{"compound": "NbS8TaW2", "system": "nanosheet", "method": "DFT-PBEsol", "remark": "doubtful: it includes the strain energy of another functional's geometry", "alloy formation energy referenced to the corresponding NbWS4 and TaWS4 sheets [meV/atom]": -0.345}